Simulation summary

| compound | symmetry | theory | average distance from the Y site to its 6 nearest neighbors [Å] |
|---|---|---|---|
| YAlN2 (yttrium aluminum nitride) | C2/m | DFT-PBEsol | 2.338 |